First-principles data

With r²SCAN, we obtain for tetragonal MoTa in #129 a bulk modulus of 239 GPa. Calculations on Pt3Ga2 in R-3 with PBEsol yield a bulk modulus of 175 GPa. With r²SCAN, we obtain for NaBa4Sc2B8O18ICl2 in P42nm a bulk modulus of 53 GPa. Calculations on tetragonal Ti₂O₂Te in #139 with r2SCAN+U yield a bulk modulus of 96 GPa. Calculations on triclinic Sc₁₅Sb₁₇S₄₈ in #1 with r²SCAN yield a bulk modulus of 53 GPa. Calculations on cubic YPr₃N₄ in #217 with r²SCAN yield a bulk modulus of 147 GPa. With r²SCAN, we obtain for orthorhombic Sn₂InSbO₈ in #71 a bulk modulus of 197 GPa. Calculations on orthorhombic Ca₃Sb₂ in #62 with r²SCAN yield a bulk modulus of 38 GPa. Calculations on MnAl6C5 in P2/c with r²SCAN yield a bulk modulus of 160 GPa. With r²SCAN, we obtain for triclinic Bi₆PbO₁₂ in #2 a bulk modulus of 91 GPa. With r²SCAN, we obtain for orthorhombic MoTiKRbN₄ in #29 a bulk modulus of 57 GPa. Calculations on hexagonal MnRaO₃ in #194 with r²SCAN yield a bulk modulus of 91 GPa. Calculations on triclinic NbTaO₅ in #2 with r²SCAN yield a bulk modulus of 129 GPa. With r²SCAN, we obtain for Zn7Ga24O4N26 in Imm2 a bulk modulus of 81 GPa. Calculations on CoRh2O4 in Fd-3m with r²SCAN yield a bulk modulus of 203 GPa. Calculations on Ca6CBi2 in Fm-3m with r²SCAN yield a bulk modulus of 36 GPa.